DFT results

r2SCAN+rVV10 gives TiOF2 (C2221) a heat of formation of -3.6 eV per atom.
r2SCAN predicts that LaRhP (P2₁3, no. 198) has a heat of formation of -1.4 eV per atom.
r2SCAN gives Sc₄Cr₂In₃C₃ (C2/c, no. 15) a heat of formation of -0.5 eV per atom.
r2SCAN predicts that SrIrAl (P4/nmm, no. 129) has a heat of formation of -0.7 eV per atom.
r2SCAN+U+rVV10 gives Cs₃Co₂Cl₈ (R3̄m, no. 166) a heat of formation of -1.6 eV per atom.
r2SCAN predicts that WRu₃Ga₂ (P4/mmm, no. 123) has a heat of formation of -0.3 eV per atom.
r2SCAN+rVV10 predicts that CuGaI2Br2 (C2) has a heat of formation of -0.6 eV per atom.
r2SCAN gives Gd₂Pt (Pnma, no. 62) a heat of formation of -0.9 eV per atom.
r2SCAN gives Na2Li8U11W2O44 (P-1) a heat of formation of -3.0 eV per atom.
r2SCAN predicts that BaLa₂In₂ (P4/mbm, no. 127) has a heat of formation of -0.5 eV per atom.
r2SCAN+U predicts that LiCoF6 (P-1) has a heat of formation of -1.9 eV per atom.
r2SCAN gives Ti₃Mn₃GeSi₂ (P6̄2m, no. 189) a heat of formation of -0.6 eV per atom.
r2SCAN predicts that Sr₂Ag₃In₂ (Cmcm, no. 63) has a heat of formation of -0.4 eV per atom.
r2SCAN gives CaZrRh₄ (F4̄3m, no. 216) a heat of formation of -0.5 eV per atom.
r2SCAN gives GdPdZn (P6̄2m, no. 189) a heat of formation of -0.7 eV per atom.
r2SCAN gives V₃CrGa₂C₂ (P3m1, no. 156) a heat of formation of -0.5 eV per atom.
r2SCAN predicts that Zr2CuAl3 (Cm) has a heat of formation of -0.5 eV per atom.
r2SCAN predicts that In (Fmmm, no. 69) has a heat of formation of 0.0 eV per atom.
r2SCAN predicts that NaYMgWO₆ (P2₁, no. 4) has a heat of formation of -2.9 eV per atom.
r2SCAN gives Ti₆AlSi (P6̄m2, no. 187) a heat of formation of -0.4 eV per atom.
r2SCAN predicts that Zn2In2Sn (P4/mbm) has a heat of formation of 0.1 eV per atom.
r2SCAN gives BaAlB4O8(OH)·H2O (C2/c) a heat of formation of -2.5 eV per atom.
r2SCAN+rVV10 predicts that Na₂Ag₂PaTe₄ (C2/m, no. 12) has a heat of formation of -0.8 eV per atom.
r2SCAN+rVV10 gives Ba₈PdO₂ (C2/m, no. 12) a heat of formation of -1.1 eV per atom.